{"compound": "Li2CdSnS4", "space_group": "I-42m", "method": "LDA", "hole conductivity effective mass (directional harmonic mean) [m_e]": 0.529}
{"compound": "K2BrI", "space_group": "P4/mmm", "method": "r2SCAN", "hole conductivity effective mass (directional harmonic mean) [m_e]": 1.192, "G_VRH [GPa]": 7.42, "Hill Young's modulus EH [GPa]": 18.90, "C11 [GPa]": 23.44, "C12 [GPa]": 14.22}
{"compound": "BaSrSn4O6", "space_group": "Amm2", "method": "r2SCAN", "hole conductivity effective mass (directional harmonic mean) [m_e]": 0.309}
{"compound": "tetragonal LiZnBN2", "space_group": "I-4m2", "method": "r2SCAN", "hole conductivity effective mass (directional harmonic mean) [m_e]": 0.858, "G_VRH [GPa]": 28.22, "Hill Young's modulus EH [GPa]": 77.44, "C11 [GPa]": 137.3, "C12 [GPa]": 55.11}
{"compound": "trigonal ScInAl2N4", "space_group": "P3m1", "method": "LDA", "hole conductivity effective mass (directional harmonic mean) [m_e]": 0.740}
{"compound": "beta-GaS", "system": "+6.75% shear strain between [11-20] and [1-100]", "method": "rev-vdW-DF2", "hole conductivity effective mass (directional harmonic mean) [m_e]": 0.375, "strain energy per atom [meV per atom]": 12.59, "shearing stress (τ) [GPa]": 2.757}
{"compound": "rhombohedral SrNiF6", "space_group": "R-3", "method": "M06-SX", "remark": "doubtful", "hole conductivity effective mass (directional harmonic mean) [m_e]": 6.598}
{"compound": "rhombohedral InTlF6", "space_group": "R-3", "system": "on the lattice of InRhF6", "method": "r2SCAN", "remark": "doubtful", "hole conductivity effective mass (directional harmonic mean) [m_e]": 1.868}
{"compound": "ferroelectric orthorhombic ZrO2", "system": "+1.5% shear strain between [010] and [100]", "method": "BLYP", "hole conductivity effective mass (directional harmonic mean) [m_e]": 1.937}
{"compound": "orthorhombic Ti3Ni3GeSi2", "space_group": "Imm2", "method": "PBEsol", "hole conductivity effective mass (directional harmonic mean) [m_e]": 1.067, "median energy of optical excitations [eV]": 2.545}
{"compound": "monoclinic InAl5As5Sb", "space_group": "Cm", "method": "PBEsol", "hole conductivity effective mass (directional harmonic mean) [m_e]": 0.193}
{"compound": "Sr4MgS5", "space_group": "I4/mmm", "method": "r2SCAN", "hole conductivity effective mass (directional harmonic mean) [m_e]": 0.691, "G_VRH [GPa]": 35.98, "Hill Young's modulus EH [GPa]": 88.38, "C11 [GPa]": 98.00, "C12 [GPa]": 40.63}
{"compound": "PbCdS2", "space_group": "P3m1", "method": "PBEsol", "remark": "doubtful", "hole conductivity effective mass (directional harmonic mean) [m_e]": 0.730}
{"compound": "monoclinic C5H5FIN", "space_group": "P2_1/m", "method": "rVV10", "remark": "doubtful", "hole conductivity effective mass (directional harmonic mean) [m_e]": 2.170}
{"compound": "rhombohedral CsVCl6", "space_group": "R-3m", "method": "PBEsol", "remark": "doubtful", "hole conductivity effective mass (directional harmonic mean) [m_e]": 2.027}
{"compound": "triclinic C10H12O8", "space_group": "P-1", "system": "at 3 GPa", "method": "BLYP+D3", "hole conductivity effective mass (directional harmonic mean) [m_e]": 3.986}
{"compound": "R-Nb2O5", "system": "+2.4% uniaxial strain along [001], other dimensions held", "method": "vdW-DF3-opt1", "hole conductivity effective mass (directional harmonic mean) [m_e]": 1.982, "strain energy per atom [meV per atom]": 5.217, "stress along the uniaxial loading direction (positive for tension) [GPa]": 4.847}
{"compound": "orthorhombic La3NbO7", "space_group": "Cmcm", "method": "HLE16", "hole conductivity effective mass (directional harmonic mean) [m_e]": 3.320}
{"compound": "monoclinic Rb2Na3Br5", "space_group": "C2/m", "system": "-1% uniaxial strain along [001]", "method": "r2SCAN", "hole conductivity effective mass (directional harmonic mean) [m_e]": 1.387, "strain energy per atom [meV per atom]": 0.258, "stress along the uniaxial loading direction (positive for tension) [GPa]": -0.230}
{"compound": "Ga3AlN4", "space_group": "P3m1", "system": "-1.6% uniaxial strain along [0001]", "method": "r2SCAN", "hole conductivity effective mass (directional harmonic mean) [m_e]": 0.609, "strain energy per atom [meV per atom]": 3.325, "stress along the uniaxial loading direction (positive for tension) [GPa]": -5.774}
{"compound": "rhombohedral Zn4SSe2Te", "space_group": "R3m", "method": "r2SCAN", "hole conductivity effective mass (directional harmonic mean) [m_e]": 0.301}
{"compound": "monoclinic BaSrPb2Te4", "space_group": "P2/m", "method": "r2SCAN", "hole conductivity effective mass (directional harmonic mean) [m_e]": 0.373, "G_VRH [GPa]": 21.10, "Hill Young's modulus EH [GPa]": 53.27, "Poisson's ratio νH in the Hill approximation": 0.262, "longitudinal sound speed in the polycrystalline material [km/s]": 3.229}
{"compound": "TlC4O2F2", "space_group": "P-1", "system": "+1.5% uniaxial strain along [010], other dimensions held", "method": "PBEsol", "remark": "doubtful", "hole conductivity effective mass (directional harmonic mean) [m_e]": 3.038}
{"compound": "Sc2S2Se", "space_group": "R3m", "method": "v2-sregTM", "hole conductivity effective mass (directional harmonic mean) [m_e]": 0.922}